Simulation summary

TASK run on phosphorus substituting for silicon with added hydrogen close to the interface of SiO2 with the (0001) and (000-1) faces of 4H-SiC, 5.8 Å into the 4H-SiC from interface 1, the Si face, (0001), of 4H-SiC against SiO2 (remark: one site in one model; shallow levels aren't counted; the passivant doesn't stay bonded at the defect) finished: lowest-formation-energy charge state with the Fermi level at the valence band edge of 4H-SiC = 2 e, q at EF = E_CBM (4H-SiC) = 0.00 e